According to r²SCAN+SOC, Nb3Rh (space group Pm-3n) (+1.5% biaxial strain in the (001) plane, other dimensions held) has a density of states within about 0.2 eV of the Fermi energy of 0.655 states/eV per atom, a strain energy per atom of 11.85 meV/atom and an average in-plane normal stress (+ tensile, − compressive) of 7.189 GPa.
At the DFT (r2SCAN) level, Ta2Ge (space group I4/mmm, no. 139) (same cell size and shape as Ta2Sn) shows a density of states within about 0.2 eV of the Fermi energy of 0.416 states/eV per atom and a mean Fermi velocity ⟨vF⟩ of 5.584 10⁵ m/s.
According to DFT-PBEsol, AgAu5 (space group P-62m, no. 189) (+1.5% shear, axes [0001] and [11-20]) has a density of states within about 0.2 eV of the Fermi energy of 0.293 states/eV per atom, a strain energy per atom of 0.309 meV/atom and a τ of 0.395 GPa.
At the TM level, Al2Os2LuB (space group P4/mmm, no. 123) shows a density of states within about 0.2 eV of the Fermi energy of 0.348 states/eV per atom.
According to rVV10, In2SSeTe (space group P21/m) has a density of states within about 0.2 eV of the Fermi energy of 0.148 states/eV per atom.
According to DFT (LDA), Fe2CoSn (space group F-43m) has a density of states within about 0.2 eV of the Fermi energy of 0.809 states/eV per atom, a mean Fermi velocity ⟨vF⟩ of 3.203 10⁵ m/s, a spin polarization around the Fermi energy of -42.25 % and a largest local magnetic moment (spin contribution) of 2.831 μ_B.
According to DFT (LDA), Mo3Cr (space group Immm) (+1% biaxial strain in the (001) plane) has a density of states within about 0.2 eV of the Fermi energy of 0.696 states/eV per atom and a mean Fermi velocity ⟨vF⟩ of 5.866 10⁵ m/s.
At the DFT (r2SCAN) level, YIr (space group P63/mmc) (remark: doubtful) shows a density of states within about 0.2 eV of the Fermi energy of 0.961 states/eV per atom.
According to vdW-DF-C09, AlCuNiTi (space group F-43m, no. 216) has a density of states within about 0.2 eV of the Fermi energy of 0.508 states/eV per atom, a mean Fermi velocity ⟨vF⟩ of 3.153 10⁵ m/s, a G_VRH of 70.58 GPa, an E_Hill of 186.6 GPa, an elastic stiffness coefficient c11 of 216.8 GPa and an elastic stiffness coefficient c12 of 153.2 GPa.
At the DFT (r2SCAN) level, CuPdLa2Ge2 (space group P-6m2, no. 187) (under uniaxial strain of +2.4% in the [1-100] direction, other dimensions fixed) shows a density of states within about 0.2 eV of the Fermi energy of 0.555 states/eV per atom, a strain energy per atom of 6.266 meV/atom and a stress along the uniaxial loading direction (positive for tension) of 3.503 GPa.
At the MS-B86bl level, La3C2 (space group P-3m1, no. 164) shows a density of states within about 0.2 eV of the Fermi energy of 0.400 states/eV per atom.
At the DFT (r2SCAN) level, ZrSe (space group P4/nmm, no. 129) (same cell size and shape as ZrS) shows a density of states within about 0.2 eV of the Fermi energy of 0.642 states/eV per atom and a mean Fermi velocity ⟨vF⟩ of 4.108 10⁵ m/s.